{"formula": "InGaZnO4 quenched into the amorphous state at 3 K ps⁻¹", "case": "O atom (bonded to 1 In, 1 Ga and 2 Zn at 1.89 to 2.25 Å), pristine structure from quench run 2", "xc": "LAK on r2SCAN geometries", "remark": "such values missed their lab check; a learned potential made the glass", "electric quadrupole coupling constant C_Q of the O-17 nucleus [MHz]": -1.81}